{"formula": "GaCaSrSbO₆", "sg": "I4̄", "xc": "MACE-MPA-0 (machine-learned potential)", "formation enthalpy [eV per atom]": -2.37}